Calculated properties

[HSE06] As-site vacancy near the interface of Al2O3 atop As-terminated In0.5Ga0.5As(001), 1.1 Å into the In0.5Ga0.5As from interface 1, the upper As-terminated (001) face of In0.5Ga0.5As against Al2O3, at a site bonded to 1 Al + 1 Ga + 1 In (remark: one site in one model; a charge may be bound only by the small cell; this method missed its lab check): 115In isotropic hyperfine interaction at the main spin-bearing atom, charge state 0 = 2375.0 MHz
[r2SCAN+rVV10 on rev-vdW-DF2 geometries] bare Al(111), ordered monolayer of the phosphonic acid C11H25O4P (R-PO(OH)2 → RPO3H* + ½ H2, R = 11-hydroxyundecyl), 4.84 molecules per nm², 1 per cell (remark: not checked against measurements; a thicker slab binds a little more weakly): reaction energy per molecule relative to the uncoated surface and gas-phase molecules (negative = favorable) = -3.41 eV
[r2SCAN on HSE06 geometries] cassiterite (SnO2), Cr-on-Sn substitution, charge -1, spin 3/2, about D2h symmetry, nucleus: O with 3 Sn at 2.06 Å, 3.81 Å from the atom with the most spin, mean of 4 alike: eQV_zz/h at the ¹⁷O nucleus = 6.24 MHz, spin density integrated over the atom's Voronoi cell = 0.003 electrons
[PBEsol ΔSCF on HSE06 geometries] o-phase Hf0.5Zr0.5O2(100) on an amorphous SiO2 layer, O atom (bonded to 1 Al at 1.74 Å and 1 Zr at 1.89 Å with an angle of 127°; bonded to the added Al; 0.5 Å into the orthorhombic Hf0.5Zr0.5O2 from the interface) at an O vacancy with 2 Al in place of Hf and Zr beside it (charge 0; 1.1 Å into the orthorhombic Hf0.5Zr0.5O2 from the interface) in a stack (remark: atoms' shifts narrowly missed their lab check; one small model of the interface; the alloy is an ordered stand-in): O 1s core-level shift vs. the average line in pristine orthorhombic Hf0.5Zr0.5O2 = -0.77 eV, initial-state contribution to the O 1s core-level shift, referenced to the mean line in defect-free orthorhombic Hf0.5Zr0.5O2 = -1.15 eV, final-state term of ΔEB(O 1s) relative to the mean EB inside defect-free orthorhombic Hf0.5Zr0.5O2 = 0.38 eV
[rev-vdW-DF2//r2SCAN+rVV10] β-ZrF4(100) with one added ZrF4 unit, ligand transfer F* + SnCl4 → Cl* + SnFCl3, which hands Cl to the added Zr atom (originally bonded to 6 F), 1.54 nm² supercell (remark: not checked against measurements): initial-state adsorption energy E_ads (negative values indicate binding) = -0.34 eV, energy of the separated products relative to the separated reactants = 0.63 eV, reaction energy before product desorption, relative to the separated reactants = -0.24 eV, energy to desorb the gaseous product = 0.86 eV
[HSE06 ΔSCF on r2SCAN+rVV10 geometries] amorphous HfO2 with a surface OH density of 6.7 nm⁻², Cl atom (in Cl3Zr; bonded to Zr, and to Hf of the surface) of the adsorbed product of the step O-H* + ZrCl4 → O-ZrCl3* + HCl, coverage 0.84 × 10¹⁴ cm⁻² (remark: not checked against measurements; one small patch, and a learned potential made the glass; the product may have lower forms): EB(Cl 2p3/2) − EB(Cl 2p3/2, Cl bonded to Zr in ZrCl4 gas) = -2.83 eV
[HISS] ZnTe, Sc-on-Zn substitution, net spin moment: 0 μB for charge +1, 1 μB for charge 0 (remark: such values missed their lab check): vertical photoluminescence energy for electron capture at charge +1 = 0.74 eV, vertical optical ionization energy, electron to the conduction band, initial charge state 0 = 1.17 eV, vertical emission energy for radiative capture of a hole by the defect in charge state 0 = 1.46 eV, vertical optical ionization energy, hole to the valence band, initial charge state +1 = 1.89 eV
[PBEsol on HSE06 geometries] cubic diamond (C), substitutional Y, charge 0, spin 1/2, about Cs symmetry, nucleus: C with 4 C at 1.50 to 1.59 Å and 1 Y at 2.39 Å, 1.5 Å from the atom with the most spin, mean of 2 alike: A_iso(¹³C) = -8.48 MHz, dipolar ¹³C hyperfine coupling constant T (A∥ = a_iso + 2T) = 1.21 MHz, spin density integrated over the atom's Voronoi cell = 0.005 electrons
[HSE06] C-for-O substitution in the near-interface region of an a-Al2O3/bixbyite In2O3(001) stack, 6.2 Å past interface 1 into the bixbyite In2O3 (remark: one site in one model; a metastable level; a nearby site is lower; a lower state of another sort isn't counted; includes a wider rearrangement of the stack; an unsure charge correction; this method missed its lab check): (+4/+3) charge-transition level measured from the valence-band top of bixbyite In2O3 = 2.47 eV
[r²SCAN] V_O + F near the interface of m-HfO2(001) on amorphous SiO2, 5.9 Å inside the m-HfO2 layer, measured from interface 1 (remark: one site in one model; not checked against measurements): binding energy of F relative to a free F atom (positive if bound), charge state +1 before and after binding = 7.30 eV, binding energy of F relative to a free F atom (positive if bound), charge state 0 before and after binding = 6.04 eV, binding energy of F relative to a free F atom (positive if bound), charge state -1 before and after binding = 5.89 eV, binding energy (positive if bound) relative to a free F atom (Fermi level at the VBM of monoclinic HfO2) = 4.50 eV, binding energy (positive if bound) relative to a free F atom (Fermi level at mid-gap of monoclinic HfO2) = 6.79 eV, binding energy (positive if bound) relative to a free F atom (Fermi level at the CBM of monoclinic HfO2) = 6.03 eV
[PBEsol ΔSCF on r2SCAN+rVV10 geometries] adsorbate-free Cu(111), C atom (in C5O5W; bonded to O and W, and to Cu of the surface; one of 2 alike) of the adsorbed product of the step W(CO)6 → W(CO)5* + CO*, coverage 1.14 × 10¹⁴ cm⁻² (remark: its lab check passed, but had no case like this; the product may have lower forms): BE(C 1s) relative to the Fermi edge with single-line experimental calibration = 286.02 eV
[r²SCAN] Co diffusion along the Σ7 (21-30)[0001] symmetric tilt grain boundary in hcp Ru (remark: this method missed its lab check): segregation energy, E_seg, with respect to the most stable bulk site in Ru (negative for attraction) = -0.58 eV
[RPBE//rev-vdW-DF2] CF2C(O)CHC(CF3)O adsorbed on Al/Cu-terminated θ-CuAl2(101) (remark: the same calculation in rev-vdW-DF2 missed its lab check): energy of formation from H2O(g), CH4(g), HF(g) and H2(g) = 10.46 eV
[binary-encounter-Bethe (BEB) theory on Hartree-Fock orbitals with an ωB97M-V threshold] gaseous Zn(OSiMe3), name: (trimethylsiloxo)zinc (remark: this method missed its lab check): maximum of the total ionization cross section σ_ion(E) for electron collisions = 16.0 Å²
[optB88-vdW//rev-vdW-DF2] conversion of adsorbed CH3CH2OH to adsorbed CH3CHOH plus adsorbed hydrogen on Ir(111) covered beforehand by 1.9 hfac per nm², 1.61 nm² cell, hfac: hexafluoroacetylacetonate (remark: the same calculation in rev-vdW-DF2 missed its lab check on clean surfaces' barriers; the barrier may be too high, as the path starts above the reactants' lowest state; the clean surface's cell may differ in width): coverage-induced shift of the transition-state energy from its clean-surface value, both relative to the gas phase = -0.04 eV
[HSE06 on r2SCAN+rVV10 geometries] In and Y co-doped wurtzite AlN (4.17% and 4.17% of cation sites, respectively), zero stress, single Al44In2Y2N48 SQS, homogeneous polarization switching via the nonpolar h-BN-like phase (remark: not checked against measurements): ΔEsw (switching barrier) = 237.6 meV per formula unit
[r²SCAN] TiSi2 in #63, vanadium-on-Ti substitution (remark: not checked against measurements): heat of solution of vanadium (references: bulk V and bulk Ti) = 0.92 eV
[r²SCAN] alpha-quartz GeO2, interstitial Fe, in the lowest-energy configuration along its migration path (remark: not checked against measurements): relaxation volume (charge state +3, electron reservoir at the VBM) = -5.9 Å3, defect relaxation volume in charge state +3 at EF = E_CBM = 14.1 Å3
[rev-vdW-DF2//r2SCAN+rVV10] InMe3 adsorbed on bare monoclinic WO3(001), undissociated, 0.92 molecules/nm² (remark: not checked against measurements; partly dissociated, with a bond stretched by over 18%; at best metastable, as a reacted form is lower in r2SCAN+rVV10): energy of adsorption, negative when adsorption is favorable = -0.78 eV
[HSE06 on r2SCAN geometries] amorphous oxide with a metal composition of In:Ga:Zn = 5:1:6, O atom (bonded to 1 In, 1 Ga and 1 Zn; 2.70 Å from the defect) at an O vacancy holding one H (charge +1; as H on metal; the missing O was bonded to 4 Zn; nearest metals Zn at 1.9 Å, Zn at 1.9 Å, Zn at 1.9 Å, Zn at 2.2 Å and Ga at 3.4 Å) (remark: such values missed their lab check; a learned potential made the glass): C_Q(¹⁷O) = 4.17 MHz
[r²SCAN] hexagonal La2O3 in P-3m1, N on O's site next to Zr on La's site, in its lowest form at each charge (remark: the supercell may bias an open shell's anisotropy; not checked against measurements): lowest principal value of the force dipole tensor at defect charge q = +3, Fermi level at the top of the valence band (positive when it dilates the crystal) = -1.1 eV, median eigenvalue of Pij for q = +3 and EF = Ev (positive = lattice expansion) = 1.2 eV, largest principal value of the elastic dipole tensor in charge state +3 with the Fermi level at the VBM (positive for lattice expansion) = 5.6 eV
[r2SCAN molecular dynamics] adsorbate-free TiN(100), one impact of a neutral 5 eV Cl atom, normal incidence, aimed 0.1 Å from the highest Ti atom, along a line passing 0.10 Å from Ti 0.2 Å below the top and 0.10 Å from N 2.2 Å below the top, slab at 0 K, depths measured down from the host's highest atom, negative above it (remark: the total energy wasn't well conserved; one trajectory, not a mean): ΔE_pot at 1.3 fs = -2.80 eV, ΔE_pot at 10.8 fs = -3.52 eV, ΔE_pot at 20 fs = -3.64 eV, ΔE_pot at 31.2 fs = 3.21 eV, ΔE_pot at 39.2 fs = -1.14 eV, ΔE_pot at 57 fs = 1.64 eV
[HSE06-D3(BJ)//r2SCAN+rVV10] SiO2(101) (α-cristobalite, 4.9 single silanols/nm²), reaction O-H* + O-AlMe(OiPr)* → (O)2Al(OiPr)* + CH4 (later ligand exchange; following O-H* + AlMe2(OiPr) → O-AlMe(OiPr)* + CH4; the grafted Al is bonded to one O and one OH of the surface), cell area 1.63 nm²: theoretical energy gap of the unreacted thin slab including surface states = 6.22 eV, ε_HOMO of the starting slab relative to the vacuum level = -7.50 eV, slab LUMO energy relative to vacuum before the reaction step = -1.28 eV, theoretical thin-slab band gap including surface states at the transition state = 6.61 eV, theoretical E_LUMO − E_HOMO of the thin slab after the step (surface states counted, any volatile product removed) = 6.78 eV, energy of the slab's highest occupied state with respect to vacuum after reaction and desorption of any gaseous byproduct = -7.97 eV
[DD-r2SCAN] β-Si3N4 in P63/m, C on Si's site next to Ti on Si's site, net spin 1 μB at charge -1 and 0 μB at charge -2, in a metastable form at charge -1 (remark: the spin is unsure; a lower electronic state was found; such values missed their lab check): E_rel (q = -1, from the q = -2 geometry) = 1.42 eV, S (q = -1, from the q = -2 geometry) = 29, effective vibrational quantum ħΩ at charge -1 along the generalized coordinate Q between charge states -1 and -2 = 45 meV, E_rel (q = -2, from the q = -1 geometry) = 1.40 eV, S (q = -2, from the q = -1 geometry) = 20, effective vibrational quantum ħΩ at charge -2 along the generalized coordinate Q between charge states -1 and -2 = 66 meV